1. Cu<sub>8</sub>TeSe<sub>3</sub>S<sub>4</sub> (space group P1): HSE (remark: doubtful: it includes the strain energy of another functional's geometry) energy of mixing from Cu2TeS and Cu2SeS in the Cmc21 structure 1.975 meV/atom